DFT results

Q: What does PET-MAD (a learned potential) give for Si hopping along O-Si⁴⁺-O at a Si(110)/SiO2 interface, model B (around 9: Si-O-Si 130° and 122°)?
A: The formation energy referenced to the atom in crystalline Si is 3.74 eV and the final-state energy relative to the initial state of the hop is -1.29 eV.